Si(NHSiH3)(NH2)2-NH2 + H3PO4 reaction in water (Si–N bond breaking, silicon nitride cluster model), 3 further explicit waters, etchant at 1 mol/L, associative path by LC-ωPBE-D3(BJ)/SMD//B3LYP-D4 (remark: this method missed its lab check) => G_rel (TS4, Si-O formation, 25 °C, zero at separated reactants) -35.2 kJ mol⁻¹, ΔG(separated reactants → adduct Int4) at 25 °C -115.2 kJ mol⁻¹, Gibbs free energy at 25 °C of the fifth transition structure (breaking Si–N bond) referenced to the infinitely separated reactants -72.4 kJ mol⁻¹, ΔG of the product complex vs. separated reactants (25 °C) -124.5 kJ mol⁻¹
H2F3⁻-induced splitting of Si(OH)F2-OSiH3 (SiO2 model cluster) at its Si–O bond under aqueous conditions, 3 further explicit waters, etchant at 1 mol/L, associative path by LC-ωPBE-D3(BJ)/SMD//B3LYP-D4 (remark: this method missed its lab check; in ωB97M-V/SMD it lies below a neighboring minimum, so is no barrier from that side) => TS4 Gibbs energy ΔG referenced to the separate reactants at 25 °C (transfer of hydrogen) -16.4 kJ mol⁻¹
Si-O bond breaking by HF2⁻ (aqueous, SiO_xN_y cluster model SiF3-OSi(NH2)3), 3 further explicit waters, etchant at 1 mol/L, associative path by ωB97M-V/SMD//B3LYP-D4 (remark: this method missed its lab check) => ΔG(TS4) vs. separated reactants (Si–O cleavage, 25 °C) -21.8 kJ mol⁻¹, ΔG(separated reactants → adduct Int4) at 25 °C -39.9 kJ mol⁻¹, Gibbs energy of the fifth transition state relative to the separated reactants (Si-F forms, 25 °C) -26.4 kJ/mol, free-energy difference at 25 °C (fifth intermediate, an adduct, minus separated reactants) -74.5 kJ mol⁻¹, Gibbs energy of the sixth transition state relative to the separated reactants (4 H transfers, 25 °C) -21.7 kJ/mol, free energy of the sixth intermediate, an adduct, with respect to the isolated reactants at 25 °C -43.7 kJ mol⁻¹
the aqueous cleavage of the Ti-O bond of Ti(OH)2F-OTi(OH)3 (a cluster model of TiO2) by H2O2 (keeping its O-O bond), 3 further explicit waters, etchant at 1 mol/L, a path on which the metal first binds the new group by LC-ωPBE-D3(BJ)/SMD//B3LYP-D4 (remark: this method missed its lab check; includes the metal's uptake of water; the metal may hold too few waters; forms with a further bridge, which can be much lower, were left out) => TS4 Gibbs energy ΔG referenced to the separate reactants at 25 °C (transfer of hydrogen) -8.5 kJ mol⁻¹, Gibbs energy of the fourth intermediate relative to the separated reactants (with the bond whole and a new group other than water on the metal, 25 °C) -31.6 kJ/mol, Gibbs free energy at 25 °C of the fifth transition structure (breaking Ti–O bond) referenced to the infinitely separated reactants -2.6 kJ mol⁻¹, ΔG of the product complex vs. separated reactants (25 °C) -13.1 kJ mol⁻¹
hydrolytic cleavage of the indium–arsenic bond of the InAs model compound In(OH)2(H2O)-AsH2 facilitated by aqueous NH3, 3 further explicit waters, etchant at 1 mol/L, a path on which the metal first binds the new group by ωB97M-V/SMD//B3LYP-D4 (remark: this method missed its lab check; in ωB97M-V/SMD it lies below a neighboring minimum, so is no barrier from that side; includes the metal's uptake of water; the metal may hold too few waters) => ΔG(TS4) vs. separated reactants (In–As cleavage, 25 °C) 41.5 kJ mol⁻¹
Si(NH2)2F-NH2 + H3PO4 reaction in water (Si–N bond breaking, silicon nitride cluster model), 3 further explicit waters, etchant at 1 mol/L, associative path by LC-ωPBE-D3(BJ)/SMD//B3LYP-D4 (remark: this method missed its lab check; in ωB97M-V/SMD it lies below a neighboring minimum, so is no barrier from that side) => TS4 Gibbs energy ΔG referenced to the separate reactants at 25 °C (transfer of hydrogen) -65.4 kJ mol⁻¹
Ge–O scission by HF2⁻(aq) in the Ge(OH)2F-OSiH3 cluster representing the oxide of SiGe, 3 further explicit waters, etchant at 1 mol/L, associative path by PBE0-D3(BJ)/SMD//B3LYP-D4 (remark: this method missed its lab check) => ΔG(TS4) vs. separated reactants (Ge–O cleavage, 25 °C) 12.2 kJ mol⁻¹, ΔG of the product complex vs. separated reactants (25 °C) -10.4 kJ mol⁻¹
the aqueous cleavage of the Si-O bond of Si(NH2)2(OH)-OSiH3 (a cluster model of silicon oxynitride) by acid hydrolysis with H3O⁺, 3 further explicit waters, etchant at 1 mol/L, associative path by DLPNO-CCSD(T)/CBS//B3LYP-D4 plus ωB97M-V/SMD solvation (remark: this method missed its lab check) => G_rel (TS4, Si-O formation, 25 °C, zero at separated reactants) -28.1 kJ mol⁻¹, ΔG(separated reactants → adduct Int4) at 25 °C -39.5 kJ mol⁻¹, relative Gibbs free energy of TS5 (3 H transfers, 25 °C, separated reactants = 0) -5.4 kJ mol⁻¹, free-energy difference at 25 °C (fifth intermediate, an adduct, minus separated reactants) -16.2 kJ mol⁻¹, relative free energy of TS6 (Si-O scission, 25 °C, isolated reactants = 0) -10.8 kJ mol⁻¹, ΔG of the product complex vs. separated reactants (25 °C) -59.8 kJ mol⁻¹
cleavage of the Ge–Sn bond by aqueous F⁻ in the GeF3-SnH3 cluster model of GeSn, 3 further explicit waters, etchant at 1 mol/L, associative path by r²SCAN-D4/SMD//B3LYP-D4 (remark: this method missed its lab check) => G_rel (TS4, Ge-O formation, 25 °C, zero at separated reactants) 93.7 kJ mol⁻¹, Gibbs energy of the fourth intermediate relative to the separated reactants (with the bond broken and a new group on the center, 25 °C) 52.2 kJ/mol, relative Gibbs free energy of TS5 (2 H transfers, 25 °C, separated reactants = 0) 71.4 kJ mol⁻¹, ΔG of the product complex vs. separated reactants (25 °C) -12.9 kJ mol⁻¹
the aqueous cleavage of the Si-N bond of Si(OH)3-NH2 (a cluster model of silicon nitride) by OH⁻, 4 further explicit waters, etchant at 1 mol/L, associative path by PBE0-D3(BJ)/SMD//B3LYP-D4 (remark: this method missed its lab check) => ΔG(TS4) vs. separated reactants (Si–N cleavage, 25 °C) -4.9 kJ mol⁻¹, ΔG of the product complex vs. separated reactants (25 °C) -51.5 kJ mol⁻¹
aqueous cleavage of the Si-N bond of Si(NH2)3-NHSiH3 (a cluster model of silicon nitride) by water (helped by NH4⁺), 3 further explicit waters, etchant at 1 mol/L, associative path by PBE0-D3(BJ)/SMD//B3LYP-D4 (remark: this method missed its lab check) => TS4 Gibbs energy ΔG referenced to the separate reactants at 25 °C (transfer of hydrogen) 8.7 kJ mol⁻¹, ΔG(separated reactants → adduct Int4) at 25 °C 5.3 kJ mol⁻¹, Gibbs energy change from the isolated reactants to the fifth transition state (H transfer) at 25 °C 12.5 kJ mol⁻¹, free-energy difference at 25 °C (fifth intermediate, an adduct, minus separated reactants) 1.7 kJ mol⁻¹, relative free energy of TS6 (Si-N scission, 25 °C, isolated reactants = 0) 7.6 kJ mol⁻¹, ΔG of the product complex vs. separated reactants (25 °C) -70.1 kJ mol⁻¹
the aqueous cleavage of the Si-N bond of Si(NHSiH3)(NH2)2-NH2 (a cluster model of silicon nitride) by water, 3 further explicit waters, in pure water, associative path by LC-ωPBE-D3(BJ)/SMD//B3LYP-D4 (remark: this method missed its lab check) => ΔG(TS4) vs. separated reactants (Si–N cleavage, 25 °C) -9.8 kJ mol⁻¹, ΔG of the product complex vs. separated reactants (25 °C) -54.4 kJ mol⁻¹
Si-Si scission by F⁻(aq) (Si model cluster: SiH2(SiH3)-SiH3), 1 further explicit water, etchant at 1 mol/L, associative path by r²SCAN-D4/SMD//B3LYP-D4 (remark: this method missed its lab check; with so few waters the separated reactants lie too high, so the etchant seems too reactive) => TS4 Gibbs energy ΔG referenced to the separate reactants at 25 °C (transfer of hydrogen) 49.4 kJ mol⁻¹, ΔG of the product complex vs. separated reactants (25 °C) -49.7 kJ mol⁻¹
the aqueous cleavage of the Si-N bond of SiF3-N(SiH3)2 (a cluster model of silicon nitride) by HF2⁻, 3 further explicit waters, etchant at 1 mol/L, associative path by ωB97M-V/C-PCM//B3LYP-D4 (remark: this method missed its lab check) => ΔG(TS4) vs. separated reactants (Si–N cleavage, 25 °C) -42.2 kJ mol⁻¹, ΔG of the product complex vs. separated reactants (25 °C) -74.6 kJ mol⁻¹
the aqueous cleavage of the In-As bond of In(OH)2(H2O)-AsH2 (a cluster model of InAs) by acetic acid, 3 further explicit waters, etchant at 1 mol/L, a path on which the metal first binds the new group by r²SCAN-D4/SMD//B3LYP-D4 (remark: this method missed its lab check; the vibrations don't confirm a saddle; includes the metal's uptake of water; the metal may hold too few waters) => ΔG(TS4) vs. separated reactants (In–As cleavage, 25 °C) 12.6 kJ mol⁻¹
the aqueous cleavage of the Si-O bond of SiF2-O in the ring SiF2O(SiH2O)3 (a cluster model of SiO2) by HF2⁻, 3 further explicit waters, etchant at 1 mol/L, associative path by LC-ωPBE-D3(BJ)/SMD//B3LYP-D4 (remark: this method missed its lab check) => ΔG(TS4) vs. separated reactants (Si–O cleavage, 25 °C) 12.2 kJ mol⁻¹, ΔG of the product complex vs. separated reactants (25 °C) -7.6 kJ mol⁻¹